Formula & Case & Theory & Remark & log10 θ$_{mol}$,eq (fractional, non-reactive) at 250 °C \\
\hline
methylated a-SiO$_{2}$ slab modeling SiOCH, bearing 2.8 Si-CH$_{3}$ groups and 1.4 OH groups per nm² & Si2H6 adsorbed, 1.45 nm² supercell, gas pressure 10 Pa & transition-state theory on optB88-vdW//r2SCAN+rVV10 & not checked against measurements; one patch of a glass that a learned potential made; the slab may have a lower form & -6.0 \\